| formula | symmetry | system | method | remark | result |
|---|---|---|---|---|---|
| Rb2PdO2 | Cmc21 | (010) surface, 11.2 Å film | r²SCAN+D3(BJ) | - | calculated minimum direct band gap 0.818 eV |
| AgNiTe$_{2}$ | R$\bar{3}$m | point defect $\mathrm{V_{Te}}$[0], simulation box of 28 atoms | DFT (PBEsol) | - | DOS within ~0.4 eV of E$_{F}$ 0.529 states/eV per atom |
| Nb$_{2}$CSb | R$\bar{3}$m | point defect $\mathrm{Ge_{Sb}}$, substitution level 1/13 | r²SCAN+D3(BJ) | - | DOS within ~0.4 eV of E$_{F}$ 0.615 states/eV per atom |
| Mo$_{4}$S$_{2}$TeSe$_{5}$ | Pm | - | rVV10 | - | heat of formation -0.62 eV atom⁻¹ |
| NiHfAs$_{2}$ | - | (001)-oriented film, about 13 Å thick, orientation given in the ordered crystal's axes, with antimony in place of the outermost arsenic | DFT (PBEsol) | - | DOS within ~0.2 eV of E$_{F}$ 0.439 states/eV per atom |
| VSnPt$_{2}$Se$_{8}$ | P2/m | point defect $\mathrm{Bi_{Sn}}$, substitution level 1/4 | r²SCAN+rVV10 | - | unit-cell parameter a 6.549 Å; unit-cell parameter b 3.719 Å; cell parameter along the c axis 10.89 Å; average distance from the dopant site to its 6 nearest neighbors 2.843 Å; ΔV$_{atom}$/V$_{atom}$ 0.980 % |
| BaCaAsF | - | (101) film, about 8 Å thick (on the ordered crystal's own axes), with Cd for the outermost Ca | HSE06 hybrid DFT | - | CBM depth below vacuum 2.50 eV |
| ScTaCo2Bi2 | Pmn21 | - | r2SCAN meta-GGA | - | heat of formation -0.24 eV atom⁻¹ |
| cinnabar-type HgSe | P3221 | Mg substituting for Hg, 1 in 12 | r²SCAN+rVV10 | - | unit-cell parameter a 4.238 Å; cell parameter along the c axis 9.816 Å; average distance from the dopant site to its 2 nearest neighbors 2.576 Å; ΔV$_{atom}$/V$_{atom}$ -1.194 % |
| SnSb$_{2}$Te$_{4}$ | R$\bar{3}$m | point defect $\mathrm{Co_{Sn}}$, substitution level 1/4 | r²SCAN+rVV10 | - | substitutional energy 1.27 eV |
| BaMnPtO$_{6}$ | P312 | point defect $\mathrm{O_{i}}$[0], simulation box of 27 atoms | r2SCAN meta-GGA | - | M$_{tot}$ per cell 5 μ_B; maximum local spin moment 2.386 μ_B |
| Pb$_{4}$Sn$_{3}$Se$_{2}$Te$_{5}$ | Cm | point defect $\mathrm{V_{Sn}}$[0] (site 3 of 3), simulation box of 42 atoms | DFT-LDA | - | calculated width of the largest electronic gap close to E$_{F}$ 0.231 eV; calculated gap between the highest occupied and lowest unoccupied levels 0.000 eV |
| NaICl$_{2}$ | R$\bar{3}$m | point defect $\mathrm{I_{Na}}$[0], vs. pure elements, 28 atoms/cell | r²SCAN+D3(BJ) | doubtful: it includes the strain energy of another functional's geometry | formation enthalpy 4.76 eV |
| LiMnSb | P4/nmm | point defect $\mathrm{Sb_{Mn}}$[0], simulation box of 24 atoms | r2SCAN meta-GGA | - | M$_{tot}$ per cell 4 μ_B; maximum local spin moment 4.339 μ_B |
| Zr$_{2}$Ti$_{2}$CuAg | Pm | - | DFT (PBEsol) | - | mean atomic volume 17.7 A^3/atom |
| AgCuAu$_{2}$Sn$_{2}$ | Cmme | (110) slab, 8.0-Å-thick slab | HISS | - | vacuum work function 4.58 eV |